First-principles data

Calculations on the (11-20) surface of CrTa11N12 (P-62m) with DFT (r2SCAN) yield a surface formation energy of 2.7 J/m2.

With r2SCAN+rVV10, we obtain for SnPbCs₂ (Ibca) a crystal density of 5.35 g/cm3 and a cohesive energy of the solid of 2.46 eV/atom.

With DFT (r2SCAN), we obtain for In₃NiCo (C222) (remark: the magnetic order is undecided) a largest atomic magnetic moment of 1.71 μ_B, a volume magnetization μ0M of 0.20 T, a Fermi-level spin polarization magnitude of 16 % and an energy by which FM order is favored over the best competing order of 0.0 meV per magnetic atom.

Calculations on Cr₂GaNaO₄ (I4̄2m) with r2SCAN+U yield a magnetic moment of 0.0 μB per atom.

Calculations on K2CuMn2(SH)S3 (Aem2) with hybrid DFT (HSE06) yield a theoretical energy band gap of 2.9 eV.

With DFT (r2SCAN), we obtain for Al₂Tc (I4/mmm) a magnetic moment of 0.3 μB per atom.

With the learned potential PET-MAD, at its own relaxed structure and not DFT's, we obtain for OsSe6 (C2/m) a volume after relaxation with a machine learning potential of 24.48 Å³/atom, an E_f (MLIP energies, MLIP-relaxed geometries) of 0.030 eV/atom and a MLIP energy above competing phases (MLIP-relaxed structures) of 153 meV per atom.

With hybrid DFT (HSE06), we obtain for MgOs2O6 (P42/mnm) a theoretical energy band gap of 1.5 eV.

Calculations on Ge₂S₃F₂ (C222₁) with r2SCAN+rVV10 yield a theoretical energy band gap of 3.3 eV.

With DFT (r2SCAN), we obtain for Ir₂Fe₃Y (P6/mmm) a magnetic moment of 0.0 μB per atom.

Calculations on Te2S3 (C2) with r2SCAN+rVV10 yield a volume of 28 Å³/atom.

With DFT (r2SCAN), we obtain for Ag₂SiO₅ (C2/m) a magnetic moment of 0.0 μB per atom.

Calculations on Gd₁₆O₂₃ (P1) with DFT (r2SCAN) (remark: the magnetic order is undecided) yield a magnetic moment of 0.4 μB per atom.

Calculations on IrNi₂Fe₂ (Pmmn) with DFT (r2SCAN) yield an E_f of -0.1 eV/atom.

With DD-r2SCANH with spin-orbit coupling, we obtain for pyrochlore calcium pyroantimonate a theoretical energy band gap of 2.5 eV. When Ca2Sb2O7 (Imma) is measured, the band gap is 3.6 eV (powder).

With r2SCAN+U, we obtain for Ni₃CuO₄ (C2/m) a bulk modulus B of 198 GPa.

Calculations on ZrInCuTe₄ (Cmcm) with r2SCAN+rVV10 yield a theoretical energy band gap of 0.0 eV.

With AFQMC on cohesion (against r2SCAN), we obtain for Cs₂SrTe₂O₇ (P3m1) a cohesive energy correction ΔE_coh from AFQMC of -0.03 eV/atom.

With DFT (r2SCAN), we obtain for WCr₆O₁₂ (R3̄) a volume of 11 Å³/atom.

With DFT (r2SCAN), we obtain for Zn₂KPo₂ (P1̄) a volume of 33 Å³/atom.

With DFT (r2SCAN), we obtain for the (210) surface of Ni3SiH (Pm-3m) (no spin) a surface formation energy of 1.6 J/m2.

Calculations on ScPtTmO₅ (P3m1) with DFT (r2SCAN) yield a volume of 12 Å³/atom.

With DFT (r2SCAN), we obtain for Al₇Co₂Fe₅ (P4/mmm) a largest atomic magnetic moment of 2.19 μ_B, a volume magnetization μ0M of 0.00 T, a Fermi-level spin polarization magnitude of 0.00 % and an energy by which FM order is favored over the best competing order of -55 meV per magnetic atom.

Calculations on yttrium oxyselenide (1 0 3) (I4/mmm) with r2SCAN+rVV10 yield a surface formation energy of 1.0 J/m2.

Calculations on Ba3Ge2 (R-3) with DFT (r2SCAN) yield a crystal density of 4.65 g/cm3, a cohesive energy of the solid of 3.39 eV/atom and a Fermi-level density of states of 0.502 per eV per atom.

Calculations on Pd₇Ni₂Sb (C2/m) with DFT (r2SCAN) yield a crystal density of 11.07 g/cm3, a signed distance to the hull of all other phases (positive above) of 59 meV per atom, a cohesive energy of the solid of 4.19 eV/atom and a Fermi-level density of states of 0.67 per eV per atom.

With DFT (r2SCAN), we obtain for Pd₃B₂ (Pbcn) a theoretical energy band gap of 0.0 eV.

Calculations on ScMn₂BiSrO₃ (I4mm) with a test of r2SCAN's magnetic order (no splitting calculated) (remark: not an altermagnet) yield a HSE06 mean altermagnetic band splitting of 0.000 eV.

Calculations on Heusler SnTiFe₂ with DFT (r2SCAN) yield a crystal density of 8.01 g/cm3, a signed distance to the hull of all other phases (positive above) of 69 meV per atom, a cohesive energy of the solid of 4.43 eV/atom and a Fermi-level density of states of 0.55 per eV per atom.

With DFT (r2SCAN), we obtain for TiRbTe₂ (0 1 0) (C2/c) a surface formation energy of 0.1 J/m2.

Calculations on PdRu₃Fe₄ (P6̄m2) with DFT (r2SCAN) yield an E_f of 0.1 eV/atom.

With DFT (r2SCAN), we obtain for ZrMgLu₂N₄ (I4/mmm) a G of 147 GPa and an elastic modulus of 350 GPa.